First-principles data

r²SCAN+rVV10 gives the (0001) facet of rhombohedral Nb$_3$WS$_8$ (space group #160) (terminated at a different atomic plane) a surface energy per unit area of 0.20 J/m^2.
G0W0 with spin-orbit coupling predicts that tetragonal WSiO$_5$ (space group #85) has a calculated VBM–CBM gap of 5.25 eV.
rev-vdW-DF2 gives rhombohedral As$_2$Se$_3$ (space group #166) a calculated VBM–CBM gap of 0.20 eV. As measured, As2Se3 (amorphous) has an optical gap of 1.76 eV (300 K, liquid quenched).
r²SCAN+rVV10 gives orthorhombic Tl$_3$Sb$_2$Cl$_9$ (space group #62) a net spin moment of 0.00 μB per atom.
r²SCAN predicts that the (013) facet of orthorhombic HfCuGe (space group #62) has a surface energy per unit area of 1.78 J/m^2.
r²SCAN predicts that the (10-10) facet of rhombohedral Fe$_6$Co (space group #166) has a surface energy per unit area of 2.70 J/m^2.
r²SCAN gives monoclinic CdAl$_4$As$_4$S (space group #8) an atomic volume of 23.2 Å^3/atom.
the study of adsorption in HSE06 (starting from r²SCAN's structures) gives the (111) facet of half-Heusler MgAuSn a CO adsorption energy (HSE06) of -0.32 eV.